DFT results

At the HSE06 ΔSCF level, an O atom (bonded to 2 In at 2.11 to 2.16 Å and 2 Hf at 2.20 to 2.25 Å; 2.4 Å from the defect's centre; 0.2 Å into the amorphous In2O3 from the interface) at an O vacancy (charge 0; 1.3 Å into the amorphous In2O3 from the interface) in a stack of amorphous HfO2 on an amorphous In2O3 substrate (remark: atoms' shifts narrowly missed their lab check; one small model of the interface) shows an O 1s binding energy shift relative to the average inside the defect-free amorphous In2O3 of 0.42 eV.
At the PBEsol ΔSCF on HSE06 geometries level, an O atom (bonded to 3 Si at 1.70 to 1.83 Å; 4.1 Å from the defect's centre; 2.0 Å into the amorphous SiO2 from the interface) at an O vacancy (charge +2; 3.1 Å into the amorphous SiO2 from the interface) in a stack of amorphous Al2O3 on an amorphous SiO2 substrate (remark: atoms' shifts narrowly missed their lab check; one small model of the interface; atoms move off their sites) shows an O 1s BE shift vs. the same atom without the defect of 2.40 eV, an initial-state part of the defect-induced O 1s BE shift (same atom, with vs. without the defect) of 2.64 eV and a contribution of final-state screening to the oxygen 1s XPS shift compared with the same atom without the defect of -0.24 eV.
At the HSE06 ΔSCF on r2SCAN geometries level, an O atom (neighbours Ga at 1.82 Å (which has 4 O), Ga at 1.89 Å (5 O), Zn at 1.97 Å (5 O)) in non-crystalline In–Ga–Zn oxide with [In]:[Ga]:[Zn] = 1:3:2 (no defects, quench #6) (remark: not checked against measurements; a learned potential made the glass) shows a ΔBE(O 1s) relative to the O mean in the defect-free film of -0.01 eV.
According to HSE06 ΔSCF on r2SCAN geometries, an O atom (neighbours In at 2.06 Å (which has 5 O), In at 2.12 Å (6 O), In at 2.15 Å (6 O); 3.86 Å from the defect) at an O vacancy (charge +2; the missing O was bonded to 4 In; nearest metals In at 2.1 Å, In at 2.1 Å, In at 2.6 Å, In at 3.0 Å and In at 3.5 Å) in amorphous In2O3 (remark: not checked against measurements; a learned potential made the glass; without the cell's charged background, about 0.2 eV higher per unit of positive charge) has a ΔBE(O 1s) relative to the O mean in the defect-free film of -0.33 eV.
At the r2SCAN ΔSCF level, an O atom (neighbours Ga at 1.84 Å (which has 4 O), Ga at 2.05 Å (5 O), In at 2.21 Å (6 O), In at 2.43 Å (6 O); 2.68 Å from the defect) at an O vacancy (charge 0; the missing O was bonded to 1 In and 2 Ga; nearest metals Ga at 1.5 Å, In at 2.1 Å, Ga at 2.1 Å, In at 3.0 Å and In at 3.5 Å) in amorphous ternary oxide containing indium and gallium in a mole ratio of 2 to 1 (remark: not checked against measurements; a learned potential made the glass) shows a ΔBE(O 1s) relative to the O mean in the defect-free film of 0.67 eV.
According to LAK ΔSCF on r2SCAN geometries, an O atom (bonded to 4 Hf at 2.02 to 2.56 Å; 3.6 Å from the defect's centre; 3.3 Å into the amorphous HfO2 from the electrode's outer plane) at an O vacancy (3.8 Å into the amorphous HfO2 from the electrode's outer plane) in a stack of amorphous HfO2 layer between (001)-oriented Ti3AlC electrodes (remark: atoms' shifts narrowly missed their lab check; one small model of the interface; the stack's own moments are left out) has an O 1s BE shift vs. the same atom without the defect of -0.10 eV.
At the HSE06 ΔSCF on r2SCAN+rVV10 geometries level, an O atom (in OH; bonded to H, and to 2 Si of the surface) of reacted H2O2 (split into 2 × OH (on Si)) on Si0.5Ge0.5(100)-(2×1), with one Cl on each dimer atom (coverage 0.82 per nm²) (remark: not checked against measurements; one random arrangement of the alloy; other products may be lower) shows a ΔBE(O 1s) vs. O bonded to H and O in H2O2(g) of -2.43 eV.
At the r2SCAN ΔSCF level, an O atom (neighbours Ga at 1.93 Å (which has 4 O), Zn at 1.93 Å (4 O), In at 2.10 Å (5 O), Zn at 2.34 Å (5 O); H at 2.04 Å; 1.78 Å from the defect) at an O vacancy with one H 3.7 Å away (charge -1; as H on metal; the missing O was bonded to 1 In, 1 Ga and 2 Zn; the metals nearest to the vacant site are Ga at 1.2 Å, Ga at 1.7 Å, Ga at 2.8 Å, Zn at 3.0 Å and In at 3.3 Å) in a-InGaZnO4 model prepared by cooling at 3 K/ps (remark: not checked against measurements; a learned potential made the glass; it may ionize in a larger cell; metals trap two of the electrons, and in HSE06 such forms are almost never as stable as charge +1; without the cell's charged background, about 0.2 eV higher per unit of positive charge) shows a ΔBE(O 1s) relative to the O mean in the defect-free film of -0.72 eV.
At the r2SCAN ΔSCF level, an O atom (of a hydroxyl; neighbours Ga at 1.96 Å (which has 5 O), Ga at 2.05 Å (6 O), Ga at 2.14 Å (5 O); H at 0.992 Å; 0.99 Å from the defect) at interstitial H (charge +1; as a hydroxyl; nearest metals Ga at 2.4 Å, Ga at 2.4 Å, Ga at 2.5 Å, Ga at 2.5 Å and Ga at 2.6 Å) in amorphous form of Ga2O3 (remark: a learned potential made the glass; without the cell's charged background, about 0.2 eV higher per unit of positive charge) shows a ΔBE(O 1s) relative to the O mean in the defect-free film of 1.10 eV.
At the PBEsol ΔSCF on r2SCAN geometries level, an O atom (bonded to 2 W at 2.14 to 2.15 Å and 2 Hf at 2.26 to 2.40 Å; 3.1 Å from the defect's centre; 1.5 Å into the amorphous HfO2 from the electrode's outer plane) at N on O's site (1.3 Å outside the electrode's outer plane) in a stack of amorphous HfO2 between W(110) electrodes with 6.2 more O per nm² (remark: atoms' shifts narrowly missed their lab check; one small model of the interface; the stack has a lower, rebuilt form) shows an O 1s BE shift vs. the same atom without the defect of 0.16 eV, an initial-state part of the defect-induced O 1s BE shift (same atom, with vs. without the defect) of 0.26 eV and a contribution of final-state screening to the oxygen 1s XPS shift compared with the same atom without the defect of -0.10 eV.
At the HSE06 ΔSCF on r2SCAN geometries level, an O atom (neighbours Ga at 1.93 Å (which has 6 O), Ga at 1.98 Å (5 O), In at 2.24 Å (6 O), In at 2.27 Å (6 O)) in amorphous ternary oxide containing indium and gallium in a mole ratio of 3 to 1 (no defects, quench #8) (remark: not checked against measurements; a learned potential made the glass) shows a ΔBE(O 1s) relative to the O mean in the defect-free film of -0.20 eV.
According to r2SCAN ΔSCF on r2SCAN+rVV10 geometries, a surface O atom (bonded to 2 H and 2 La; donating an H bond to F, donating an H bond to O; 0.2 Å above the adsorbate-free surface's top heavy atom) beside the adsorbed product of the step O-H* + WF6 → O-WF5* + HF on hydroxylated hexagonal La2O3(0001) surface at a coverage of 10.0 OH nm⁻² (areal coverage of 0.83 per square nanometer) (remark: its lab check passed, but had no case like this; one of several forms of this termination; the surface is metastable, as it has a lower form; the substrate's O line converged slowly; the product may have lower forms; a little less sure, as it converged slowly) has an O 1s CLS relative to the substrate component of 4.06 eV and a screening component of the substrate-referenced oxygen 1s binding-energy shift of 1.93 eV.
At the r2SCAN ΔSCF on r2SCAN+rVV10 geometries level, an O atom (bonded to C and Ti; accepting 2 H bonds from O; one of 4 alike) of intact adsorbed Ti(OMe)4 on hydroxylated α-Al2O3(0001), with 15.3 bridging OH per nm² (coverage 0.73 per nm²) (remark: not checked against measurements) shows a core-level O 1s binding-energy shift (relative to O bonded to C and Ti in gaseous Ti(OMe)4) of -0.83 eV, an initial-state part of the O 1s shift (relative to O bonded to C and Ti in gaseous Ti(OMe)4) of 0.08 eV and a final-state (screening) part of the O 1s shift (relative to O bonded to C and Ti in gaseous Ti(OMe)4) of -0.91 eV.
At the LAK ΔSCF on r2SCAN geometries level, an O atom (neighbours Ga at 1.87 Å (which has 4 O), Ga at 1.89 Å (4 O), Zn at 2.08 Å (4 O), Zn at 2.10 Å (4 O)) in amorphous ternary oxide containing gallium and zinc in a mole ratio of 1 to 2 (no defects, quench #7) (remark: not checked against measurements; a learned potential made the glass) shows a ΔBE(O 1s) relative to the O mean in the defect-free film of 0.91 eV.
According to HSE06 ΔSCF, an O atom (bonded to 2 Ga at 1.81 to 1.86 Å and 1 Zn at 1.96 Å; 4.5 Å from the defect's centre; 2.3 Å into the amorphous In3GaZn2O8 from the interface) at an O vacancy with added NH (charge 0; 1.1 Å into the amorphous In3GaZn2O8 from the interface) in a stack of amorphous Al2O3 on an amorphous In3GaZn2O8 substrate (remark: atoms' shifts narrowly missed their lab check; one small model of the interface) has an O 1s BE shift vs. the same atom without the defect of 0.06 eV.
At the r2SCAN ΔSCF on r2SCAN+rVV10 geometries level, an O atom (bonded to C; one of 2 alike) of intact adsorbed Co(CO)3(NO) on a-HfO2 with OH coverage of 6.7 nm⁻² (areal coverage of 0.84 per square nanometer) (remark: not checked against measurements; one small patch, and a learned potential made the glass; less sure, as electrons probably drifted into a level that the hole pulls down) shows an O 1s binding energy minus that of O bonded to C in gaseous Co(CO)3(NO) of -1.01 eV and a core-hole screening part of the O 1s CLS relative to O bonded to C in an isolated Co(CO)3(NO) molecule of -1.13 eV.
At the PBEsol ΔSCF on HSE06 geometries level, an O atom (bonded to 3 Hf at 2.06 to 2.12 Å; 1.5 Å from the defect's centre; 5.9 Å into the amorphous HfO2 from the other interface) at interstitial H (charge +1; 4.7 Å into the amorphous HfO2 from the interface) in a stack of amorphous HfO2 on amorphous Al2O3 (remark: atoms' shifts narrowly missed their lab check; one small model of the interface) shows an O 1s binding energy shift relative to the average inside the defect-free amorphous HfO2 of 0.30 eV, an initial-state part of ΔEB(O 1s) w.r.t. the mean EB of interior sites in amorphous HfO2 with the defect absent of 0.15 eV and an O 1s final-state shift, referenced to the mean peak position in the interior of the pristine amorphous HfO2 of 0.15 eV.
At the LAK ΔSCF on r2SCAN geometries level, an O atom (neighbours In at 2.03 Å (which has 5 O), In at 2.06 Å (5 O), In at 2.10 Å (5 O); 2.82 Å from the defect) at an O vacancy holding one H (charge +1; as H on metal; the missing O was bonded to 3 In; nearest metals In at 2.1 Å, In at 2.3 Å, In at 2.5 Å, Zn at 3.4 Å and In at 3.5 Å) in non-crystalline In–Ga–Zn oxide with [In]:[Ga]:[Zn] = 5:1:6 (remark: not checked against measurements; a learned potential made the glass; without the cell's charged background, about 0.2 eV higher per unit of positive charge) shows a ΔBE(O 1s) relative to the O mean in the defect-free film of -0.17 eV.
According to r2SCAN ΔSCF, a Sc–vacancy defect pair (Sc_Mg–Vac_Mg) in MgO [Fm-3m, no. 225] (charge -1, atom: O with 4 Mg at 2.00 to 2.11 Å and 1 Sc at 2.03 Å, 2.0 Å from the defect) (remark: such values missed their lab check) has a binding-energy shift of the O 1s photoemission peak from its position in the defect-free material of -0.67 eV, an initial-state component of the oxygen 1s XPS chemical shift, referenced to the defect-free host of -0.46 eV and a screening contribution to the O 1s binding-energy shift with respect to the pristine crystal of -0.21 eV.
At the HSE06 ΔSCF on r2SCAN geometries level, an O atom (neighbours Zn at 1.85 Å (which has 3 O), Zn at 2.03 Å (4 O), Zn at 2.07 Å (4 O), In at 2.18 Å (5 O)) in non-crystalline In–Ga–Zn oxide with [In]:[Ga]:[Zn] = 1:3:6 (no defects, quench #8) (remark: not checked against measurements; a learned potential made the glass) shows a ΔBE(O 1s) relative to the O mean in the defect-free film of 0.01 eV.
At the LAK ΔSCF on r2SCAN geometries level, an O atom (of a hydroxyl; neighbours Ga at 1.89 Å (which has 5 O), Ga at 1.90 Å (4 O); H at 1.002 Å; 1.0 Å from the defect) at interstitial H (charge -1; as a hydroxyl; nearest metals Ga at 2.3 Å, Ga at 2.4 Å, Ga at 2.6 Å, Ga at 2.7 Å and Ga at 2.8 Å) in non-crystalline In–Ga–Zn oxide with [In]:[Ga]:[Zn] = 1:4:1 (remark: a learned potential made the glass; metals trap two of the electrons, and in HSE06 such forms are almost never as stable as charge +1; includes a lasting rearrangement of the glass; without the cell's charged background, about 0.2 eV higher per unit of positive charge) shows a ΔBE(O 1s) relative to the O mean in the defect-free film of 1.83 eV.
At the r2SCAN ΔSCF level, an O atom (neighbours Ga at 1.97 Å (which has 5 O), In at 2.13 Å (6 O), In at 2.13 Å (6 O), In at 2.60 Å (5 O); 2.71 Å from the defect) at an O vacancy holding two H (charge 0; as two H on metals; the missing O was bonded to 4 In; nearest metals In at 2.1 Å, In at 2.2 Å, In at 2.4 Å, In at 2.6 Å and In at 3.8 Å) in amorphous In-Ga-Zn oxide (In:Ga:Zn = 3:1:1) (remark: not checked against measurements; a learned potential made the glass; the structure isn't a minimum in HSE06) shows a ΔBE(O 1s) relative to the O mean in the defect-free film of -0.41 eV.
According to r2SCAN ΔSCF, an Ag–Si defect pair (Ag_Zn–Si_Zn) in B4 ZnO (charge +1, atom: O with 1 Si at 1.66 Å and 3 Zn at 2.13 to 2.17 Å, 1.7 Å from the defect) (remark: such values missed their lab check) has a binding-energy shift of the O 1s photoemission peak from its position in the defect-free material of 1.71 eV, an initial-state component of the oxygen 1s XPS chemical shift, referenced to the defect-free host of 1.35 eV and a screening contribution to the O 1s binding-energy shift with respect to the pristine crystal of 0.36 eV.
According to RPBE ΔSCF on r2SCAN+rVV10 geometries, an O atom (bonded to C and Si, and to Ti of the surface; one of 2 alike) of intact adsorbed Si(OEt)4 on clean C54-TiSi2(001) slab (areal coverage of 0.64 per square nanometer) (remark: not checked against measurements; the thin slab distorts; the surface is metastable, as it has a lower form) has a core-level O 1s binding-energy shift (relative to O bonded to C and Si in gaseous Si(OEt)4, after adding the adsorbate-free surface's work function) of -2.10 eV.